Simulation summary

In2Al4P5As (P3m1, No. 156)
functional: DFT (PBEsol)
volume: 22.4 Å³ per atom